Cs4RbAgO2Te (P4/mmm) by r²SCAN+D4 -> low-frequency dielectric constant 9.2
LaYTa2O8 (C2) by DFT (LDA) -> hole eff. mass (directional harmonic avg.) 1.942 mₑ
ZrPd2P2 (P-3m1) by DFT-PBEsol -> B0 163 GPa
WC-type niobium(III) nitride, biaxially strained by -2% in the (10-10) plane by DFT-PBEsol (remark: doubtful) -> electron-phonon resistivity at 300 K 22.1 μΩ-cm; vs expt.: unstrained NbN (phase not stated): resistivity = 78 μΩ cm
GdGa3O6 (R3) by PBEsol+SOC -> maximum spin magnetic moment on a single atom 6.737 μ_B, maximum absolute local orbital moment 0.018 μ_B
ordered Mg0.5Hg0.5Te (P-4m2), biaxially strained by +1% in the (001) plane by DFT-PBEsol -> frequency of the lowest Γ-point optical mode (negative values denote imaginary frequencies) 30.26 cm⁻¹
Cu2IrHg (P4/mmm), cell parameters taken from Cu2IrZn by DFT-PBEsol -> N(E) within ~0.2 eV of EF 0.486 states/eV per atom, Fermi-surface average of vF 5.155 10⁵ m/s
BaSr2O3 (P-3m1) by DFT-HSE06 -> calculated Eg 4.15 eV
YScIn2N4 (P4mm), biaxially strained by +2% in the (001) plane by vdW-DF3-opt1 -> strain energy Es 8.306 meV/atom, average in-plane stress (σxx + σyy)/2 (tensile > 0) 5.142 GPa
TaWMo4 (Cmmm) by TM -> N(E) within ~0.2 eV of EF 0.476 states/eV per atom
K4AgCl5 (R-3m) by DFT-r2SCAN (remark: without LO-TO splitting) -> top zone-centre optical mode 213 cm⁻¹
IrNiCu (I4mm), at 7.5 GPa by DFT-r2SCAN -> N(E) within ~0.2 eV of EF 1.193 states/eV per atom, Fermi-surface average of vF 2.829 10⁵ m/s
TaN2F4 (P-1) by rVV10 (remark: without LO-TO splitting) -> top zone-centre optical mode 2314 cm⁻¹
BiRhI6 (C2) by SevenNet-l3i5+D3(BJ) (machine-learned potential) (remark: without LO-TO splitting) -> top zone-centre optical mode 163 cm⁻¹
ordered Ba0.5Ca0.5PtO3 (Amm2) by DFT-HSE06 -> formation enthalpy -1.50 eV per atom
CaAlPO (P63mc) by N12-SX -> calculated Eg^dir 4.063 eV
BaHfSb2 (R-3m) by PET-OMat-S (machine-learned potential) -> polycrystalline shear modulus in the Voigt-Reuss-Hill approximation 26.63 GPa, Hill-averaged Young's modulus 67.65 GPa, c11 78.91 GPa, c12 24.08 GPa, c13 38.80 GPa, c33 83.17 GPa
NiSi2 (Fm-3m), +6.75% shear strain between [110] and [001] by HISS -> frequency of the lowest Γ-point optical mode (negative values denote imaginary frequencies) 294.6 cm⁻¹
MgS (magnesium monosulfide) (P4_2/mnm), cell parameters taken from MgSe by DFT-HSE06 -> calculated Eg^dir 3.832 eV
VNiGa (I4mm) by DFT-r2SCAN -> ρλ figure of merit for basal-plane transport 10.96 10⁻¹⁶ Ω m², out-of-plane (c-axis) ρλ product 14.66 10⁻¹⁶ Ω m²
rhombohedral Al4C3 (R-3m), +3.38% shear strain between [1-100] and [0001] by M08-HX -> calculated Eg^dir 5.338 eV
ordered AgIn0.5Al0.5Se2 (I-4) by DFT-HSE06 -> calculated Eg^dir 1.621 eV
LiNbCoAl (F-43m) by DFT (LDA) -> calculated Eg 0.42 eV
CaMg3Bi2N6 (P1) by DFT-r2SCAN (remark: doubtful) -> hole eff. mass (directional harmonic avg.) 2.686 mₑ
ZrGe (Fm-3m) by PET-OMAD-S (machine-learned potential) -> volume 19.8 Å³ per atom
Ta5Si (R-3m) by OFR2 -> N(E) within ~0.2 eV of EF 0.787 states/eV per atom
CaY2Cu2Au (I4mm), on the lattice of CaY2Pt2Au by optB86b-vdW -> N(E) within ~0.4 eV of EF 0.659 states/eV per atom
D022 niobium trialuminide (I4/mmm), biaxially strained by -1.6% in the (110) plane by optB88-vdW -> N(E) within ~0.2 eV of EF 0.158 states/eV per atom, Fermi-surface average of vF 2.832 10⁵ m/s, strain energy Es 8.206 meV/atom, average in-plane stress (σxx + σyy)/2 (tensile > 0) -5.277 GPa
ordered AuGaTe1.5Se0.5 (C2), biaxially strained by -3.6% in the (001) plane by DFT-PBEsol (remark: without LO-TO splitting) -> top zone-centre optical mode 230 cm⁻¹
BaTcN3 (Cmcm) by HISS+SOC -> calculated Eg 0.00 eV
HfSeH2 (R-3m), -3% biaxial strain in the (0001) plane, other dimensions held by rVV10 -> frequency of the lowest Γ-point optical mode (negative values denote imaginary frequencies) 47.96 cm⁻¹
Co2RuSi2 (Fmmm) by mBEEF -> N(E) within ~0.4 eV of EF 1.001 states/eV per atom